Cs2AgSbCl6 (I4/mmm), Te substituting for Cl, 1 in 18; GGA-PBEsol; substitution energy: 2.63 eV
Ga4P2AsSb (P3m1), Si substituting for Sb, 1 in 4; MACE-MPA-0+D3(BJ) (machine-learned potential); substitution energy: 0.10 eV
half-Heusler magnesium silver antimonide, Ge_{Sb} defect, 1 in 8; PET-MAD-S 1.6 (machine-learned potential); substitution energy: 0.58 eV
tetragonal Ge₅SiN₈ (#82), Bi_{Ge} defect (site 2 of 2), 1 in 10; GGA-PBE; substitution energy: 4.29 eV
Li2Zn2PAs (R3m), S substituting for P, under +1.2% of biaxial strain in the (0001) plane ({111} on the underlying cubic axes), 1 in 4; PBE+D3 (remark: doubtful: it includes the strain energy of another functional's geometry); substitution energy: 0.07 eV
tetragonal Sr₂TiNbO₆ (#123), Mn_{Ti} defect, 1 in 4; r²SCAN (remark: doubtful: the cell's symmetry or starting geometry may have kept it from a lower structure); substitution energy: 3.17 eV
rhombohedral TiTaC₂ (#166), B_{C} defect, 1 in 14; GGA-PBEsol; substitution energy: 0.50 eV
monoclinic PdNiSi (#8), Ge_{Si} defect (next to 4 Ni and 5 Pd), 1 in 9; GGA-PBEsol; substitution energy: 0.81 eV
trigonal AuZnGa (#157), Cu_{Au} defect (next to 6 Ga and 3 Zn), 1 in 9; r²SCAN; substitution energy: 0.22 eV
hexagonal WSSe (#187), Br_{Se} defect, 1 in 8; PBE+D3(BJ); substitution energy: 1.16 eV
1T-platinum diselenide, P_{Se} defect, 1 in 18; DFT-LDA (remark: doubtful: it includes the strain energy of another functional's geometry); substitution energy: 0.18 eV
trigonal In₃Ga₅N₈ (#156), Cd_{Ga} defect (site 3 of 5), 1 in 15; r²SCAN; substitution energy: 3.30 eV
HfWTi2O8 (Pmm2), V substituting for Ti (site 1 of 2), 1 in 4; GGA-PBEsol; substitution energy: 2.78 eV
rock-salt hafnium nitride (#225), O_{N} defect, 1 in 16; vdW-DF-cx (remark: doubtful: it includes the strain energy of another functional's geometry); substitution energy: -0.64 eV
tetragonal InAlSb₂ (#115), S_{Sb} defect, 1 in 16; PET-MAD-S 1.6 (machine-learned potential); substitution energy: -0.55 eV
tetragonal germania, F_{O} defect, 1 in 16; GGA-PBE; substitution energy: 0.56 eV